rutile tin dioxide (No. 136), Sb–Zn defect pair (Sb_Sn–Zn_Sn), charge 0, spin 1/2, about Cs symmetry, nucleus: O with 2 Sn at 2.13 to 2.16 Å and 1 Zn at 2.27 Å, with the most spin | HSE06 | ¹⁷O isotropic hyperfine coupling constant: -51.2 MHz | ¹⁷O dipolar hyperfine coupling T (A∥ = a_iso + 2T): -133 MHz | e²qQ/h for ¹⁷O: -14.0 MHz | η_Q: 0.38 | integrated spin magnetization in the atom's Voronoi volume: 0.919 electrons | local s-channel spin population (PAW-sphere projection): 0.013 electrons
monoclinic zirconia (No. 14), Ir dopant on a Zr site (Ir_Zr), charge -2, spin 1/2, about C1 symmetry, nucleus: Zr with 7 O at 2.06 to 2.29 Å and 1 Ir at 2.83 Å, 2.83 Å from the atom with the most spin | r2SCAN on HSE06 geometries (remark: not checked against measurements; this charge is never the stable one) | quadrupole interaction constant eQV_zz/h for zirconium-91: -18.5 MHz
reaction Ni(Me-amd)2(g) + 4 SiH3Cl(g) → NiSi2(s) + 2 CH3NC(CH3)NCH2(g) + 2 SiCl2(g) + 7 H2(g), Me-amd: N,N'-dimethylacetamidinate | CCSD(T) with measured sublimation enthalpies and rev-vdW-DF2's formation energy of the solid | 298 K reaction enthalpy: 3.17 eV
anatase titanium dioxide, Mg dopant on a Ti site (Mg_Ti), overall spin moment 1 μB when the defect charge is +1, 0 μB when it is 0 | r²SCAN (remark: the same atoms are lower as another defect; the host also self-traps holes; such energies were too low in their lab check) | optical ionization energy (vertical) for hole detrapping from charge +1: 1.35 eV
HfAl2O5 with an amorphous structure, one triplet O2 molecule, site of lowest insertion energy in one supercell, nearest atom of the unperturbed glass 1.35 Å from its center, tightest contact O–Al 2.11 Å | rev-vdW-DF2 on r2SCAN+rVV10 geometries (remark: not checked against measurements; a learned potential made the glass; bonds of the glass change; the search can miss sites where the gas takes an electron or reacts) | binding energy of the dissolved species in the host (free gas as zero, negative if bound): 1.43 eV
isolated slab with 6 metal-atom layers built from bulk P42/nmc Hf0.5Zr0.5O2 in the (001) orientation, indices based on a 3.6 × 3.6 × 5.2 Å unit cell, alternating Hf/Zr layers, 1 substitution(s) of 2 Cl for one O per 26 Å² on each side | PBEsol on r2SCAN+rVV10 geometries (remark: not checked against measurements; the bare film is only metastable; it may have no barrier to the lower form; only metastable) | reaction energy ΔE_r of the pristine film with HCl, releasing H2O, per O replaced by 2 Cl (negative if favourable): -0.376 eV
magnesium segregated at the Mo(110)∥Ti(0001) coincidence interface, most strongly compressed Mo site, area per solute 1.05 nm², surface cells matched 15:14, θ = 0.4°, ε(Ti) = 1.4% and -0.6% | r²SCAN (remark: not checked against measurements; an idealized interface, with no sites tried inside the Ti; the partner has distorted; a lower, rearranged form isn't counted) | segregation energy relative to a substitutional site in bulk Mo (negative = favorable segregation): 0.35 eV
reaction Ni(tmeda)Cl* + Al(C2H5)3Cl* → Ni(tmeda)(C2H5)Cl* + Al(C2H5)2Cl* on Al-terminated Ni2Al3(10-11), tmeda: tetramethylethylenediamine | harmonic transition-state theory on r2SCAN+rVV10//rev-vdW-DF2 (remark: the same calculation in rev-vdW-DF2 missed its lab check on barriers; the path may rise further; only an estimate, as no saddle converged) | log10 of the forward rate constant in site⁻¹ s⁻¹ at 200 °C and unit coverages: -0.6 | log10 of the forward rate constant in site⁻¹ s⁻¹ at 300 °C and unit coverages: 1.5 | log10 of the forward rate constant in site⁻¹ s⁻¹ at 400 °C and unit coverages: 3.0
hydroxylated wurtzite ZnO(0001), with 5.6 bridging OH per nm², O atom (bonded to H and C, and to Zn of the surface; donating an H bond to O) of intact adsorbed hexafluoroacetylacetone (enol), coverage 0.92 per nm² | r2SCAN+rVV10 (remark: the slab has an unscreened polarization field; a bond of the surface opens) | O–H bond length: 0.99 Å | O–C bond length: 1.47 Å | interatomic distance of the O-Zn bond (adsorbate to substrate): 2.18 Å | H···acceptor distance of the hydrogen bond donated to O: 1.96 Å | height above the topmost non-hydrogen atom of the adsorbate-free surface: 0.4 Å
aluminum at the coincidence-lattice interface between Ru(0001) and the N-terminated (000-1) face of wurtzite-structure AlN, 0.76 nm² of interface per solute atom, surface cell ratio 4:3, relative rotation 30°, residual AlN strain 0.5% / 0.5% | RPBE (remark: not checked against measurements; an idealized interface, with no sites tried inside the AlN) | impurity segregation energy from substitutional solution in bulk ruthenium, energetically most favourable site (negative if bound): -0.62 eV
gallium nitride, Cd–P defect pair (Cd_Ga–P_N), ground-state structure at each charge state q | DD-r2SCAN (remark: not checked against measurements) | algebraically smallest eigenvalue of P_ij, the elastic dipole tensor, in the 0 charge state (positive if the crystal expands): 20.5 eV | intermediate eigenvalue of the elastic dipole tensor in charge state 0 (positive for lattice expansion): 30.1 eV | P_1 in the 0 charge state (elastic dipole principal values ordered P_1 ≥ P_2 ≥ P_3, positive for dilatation of the crystal): 31.3 eV
tantalum (No. 229), vanadium on the tantalum sublattice at the γ_us configuration for (110) slip by 1/2[1-11] | PBEsol on r2SCAN geometries (remark: not checked against measurements; this method finds another magnetic state) | E_seg at the near-fault site favoured by r2SCAN but not by this method, negative for binding: -0.012 eV